DFT results

the reaction TiCpCl3* + AlI2* → TiCpCl2* + AlClI2* on Al-terminated γ-TiAl(110)
functional: r2SCAN+rVV10//rev-vdW-DF2
remark: the same calculation in rev-vdW-DF2 missed its lab check; the energy of spin polarization is rev-vdW-DF2's; the saddle is only one stage's, and another may be higher; DFT didn't follow the whole path; the slab's lower magnetic state isn't used; further bonds break past the saddle
activation barrier from reactants adsorbed at infinite separation: 0.25 eV

amorphous Al2O3 with 7.2 OH per nm², reaction O-H* + MoO2Br2 → O-MoO2Br* + HBr at a full inhibitor layer of aniline (bound by aniline + OH* → C6H6N* + H2O; 4.5 per nm²), less one molecule per cell,, 1.11 nm² cell
functional: r2SCAN+rVV10
remark: not checked against measurements; one patch of a glass that a learned potential made; the slab has a lower form
reaction energy from the separated reactants to the separated products: 0.68 eV

gaseous TeOBr, name: bromooxotellurium
functional: ωB97M-V//ωB97X-D3(BJ)
remark: a ground state's spin is unsure
anion energy change on optimisation from the neutral molecule's geometry: -0.19 eV

an N vacancy near the interface of Si4O5N2 on Si(001), 3.7 Å into the amorphous Si4O5N2 from interface 2, at a site bonded to 3 Si
functional: HSE06
remark: one site in one model; one charge is only metastable; the defect moves or rebonds away from this site; this method missed its lab check
defect level (+1/-1) above E$_{V}$ of a-Si$_{4}$O$_{5}$N$_{2}$: 3.68 eV
conduction band minimum of amorphous Si$_{4}$O$_{5}$N$_{2}$ minus the (+1/-1) charge transition level: 2.32 eV

bare RuAl(110), surface Ru atom (bonded to 6 Al and 4 Ru, and to Br of the adsorbate; 0.1 Å above the adsorbate-free surface's top heavy atom) beside intact adsorbed HBr, coverage 1.00 per nm²
functional: RPBE ΔSCF on r2SCAN+rVV10 geometries
remark: its lab check passed, but had no case like this; its calibration, in a metal, may not carry over; at best metastable, as a reacted form is lower
E$_{B}$(Ru 3d5/2) (E$_{F}$ = 0, calibrated to one experimental line): 278.77 eV

the reaction Ru(EtCp)(dmpd)* → Ru(EtCp)* + dmpd* on Ru(10-11), dmpd: 2,4-dimethylpentadienyl
functional: RPBE//rev-vdW-DF2
remark: the path may rise further; only an estimate, as no saddle converged; the reactant is unbound in this method, so this means little
forward barrier E$_{a}$,fwd, referenced to the adsorbed reactant: 0.54 eV

Rh$_{5}$Ge$_{3}$ (rhodium germanide) [No. 55], after r2SCAN structural relaxation, unit cell with c < a < b
functional: r2SCAN + spin-orbit coupling
ρ₀λ product along a (constant mean free path approximation): 20.1 ×10⁻¹⁶ Ω m²
ρλ along the b axis at constant λ: 34.6 ×10⁻¹⁶ Ω m²
resistivity–mean free path product for transport along c, constant-λ approximation: 17.4 ×10⁻¹⁶ Ω m²
resistivity scaling figure of merit ρλ (constant-λ approximation, from orientation-averaged σ): 22.1 ×10⁻¹⁶ Ω m²

Pt(111) surface carrying 7.5 adsorbed chlorine atoms per nm², with no termination before adsorption, removal of one surface atom as PtCl4(g), 0.80 nm² surface cell
functional: RPBE//r2SCAN+rVV10
remark: not checked against measurements; an upper bound
lowest removal energy found among the sites, with any ligands supplied by the surface: 2.52 eV

clean Si(100)-p(2×2) with buckled dimers, surface Si atom (bonded to 3 Si, and to B of the adsorbate; 0.2 Å below the adsorbate-free surface's top heavy atom) beside reacted BMe3 (split into C2H6B (on Si) and CH3 (on Si)), 0.85 nm⁻² coverage
functional: HSE06 ΔSCF on r2SCAN+rVV10 geometries
remark: its lab check passed, but had no case like this; other products may be lower
Si 2p3/2 BE (vs. E$_{vac}$ of the adsorbate-free surface, one-point calibration to experiment): 104.19 eV
Si 2p3/2 CLS relative to the substrate component: -0.10 eV

amorphous InGaZnO_x (In/Ga/Zn molar ratio 2/3/1), Ga atom (bonded to 4 O and 1 H; to 4 O without the defect; 1.75 Å from the defect) at an O vacancy holding one H (charge -1; as H on metal; the missing O was bonded to 1 In and 2 Ga; nearest metals Ga at 1.6 Å, Ga at 2.2 Å, In at 2.5 Å, Ga at 2.7 Å and Ga at 3.5 Å)
functional: r2SCAN
remark: not checked against measurements; a learned potential made the glass; it may ionize in a larger cell; metals trap two of the electrons, and in HSE06 such forms are almost never as stable as charge +1; without the cell's charged background, about 0.2 eV higher per unit of positive charge; with the core hole its sign may differ
initial-state gallium 1s core-electron binding energy minus its mean value in the film without defects: 0.65 eV
Ga 1s binding energy shift in the initial-state approximation, relative to the same atom without the defect: 0.40 eV

InGaZnO$_{4}$ (amorphous), O atom (bonded to 1 Ga and 2 Zn; to 2 Ga and 1 Zn without the defect; 2.40 Å from the defect) at an O vacancy (charge +2; the missing O was bonded to 1 In, 1 Ga and 2 Zn; nearest metals Zn at 2.2 Å, Zn at 2.4 Å, In at 2.4 Å, Ga at 3.0 Å and In at 3.6 Å)
functional: r2SCAN
remark: such values missed their lab check; a learned potential made the glass; includes a lasting rearrangement of the glass
¹⁷O C_Q: 5.43 MHz
electric field gradient asymmetry parameter: 0.68

amorphous HfO$_{2}$ surface with an OH density of 6.7 nm⁻², reaction O-H* + Hf(OtBu)4 → O-Hf(OtBu)3* + tBuOH (Hf(OtBu)4 = tetrakis(tert-butoxo)hafnium) at a full inhibitor layer of butylphosphonic acid (bound by BuPO3H2 + OH* → PC4H10O3* + H2O; 3.3 per nm²), less one molecule per cell,, 1.19 nm² supercell
functional: optB88-vdW//r2SCAN+rVV10
remark: not checked against measurements; a surface atom is drawn up, over an unknown barrier; an unconfirmed saddle; one patch of a glass that a learned potential made
ΔE‡ relative to the separated reactants: -0.76 eV
change in transition-state energy on inhibition, inhibited minus uninhibited, most favourable site on each surface: 1.29 eV

Mo(100) surface carrying 15.2 adsorbed chlorine atoms per nm², with no termination before adsorption, reaction 1/2 Cl2(g) → Cl(surface), 0.79 nm² surface cell
functional: RPBE//r2SCAN+rVV10
remark: r2SCAN+rVV10 missed its lab check; a rebuilt layer, which a real surface needn't reach; r2SCAN+rVV10's magnetism here may be an artefact
avg. reaction energy, zero to current coverage: -1.71 eV
incremental reaction energy, averaged from 10.1 per nm² up to this coverage: -0.57 eV

beta-Ga$_{2}$O$_{3}$, sulfur atom occupying an oxygen lattice site neighboring the hydrogen interstitial, charge +1, on the O site with 3 Ga at 1.84 to 1.94 Å, atom: S with 3 Ga at 2.19 to 2.30 Å and 1 O at 2.83 Å, part of the defect
functional: r2SCAN
net Bader charge on S in the ground state: -1.00 e

H at an interstitial site in amorphous In-Ga-Zn oxide (In:Ga:Zn = 3:1:1 at. ratio), mean over samples, E$_{F}$ = E$_{c}$, versus ½H$_{2}$
functional: HSE06 (relaxed in HSE06)
remark: a learned potential made the glass; the activation energy is too high, to judge by measurements
E$_{f}$ + E$_{m}$ (lowest formation energy, long-range migration barrier), q = +1: 0.07 eV

gaseous IrCl2(OH)⁺, cation of: dichloro(hydroxo)iridium
functional: ωB97M-V//ωB97X-D3(BJ)
multiplicity of the electronic ground state: 2